First-principles data

Task: estimate the r²SCAN+rVV10 result for the reaction HfCp2Me2 → Hf(C5H5)2Me* + Me* (HfCp2Me2 = bis(cyclopentadienyl)dimethylhafnium) at a full inhibitor layer of (dimethylamino)trimethylsilane (bound by SiMe3(NMe2) → SiC5H14N* + ½ H2; 2.0 per nm²) on bare (110) face of tungsten (1.48 nm² cell) (remark: the inhibitors move aside, over an unknown barrier).
Answer: Bader charge on the reacting W atom in the transition state -0.03 e, Bader charge on the reacting Hf atom in the transition state 2.03 e and Bader charge on the reacting C atom in the transition state -0.41 e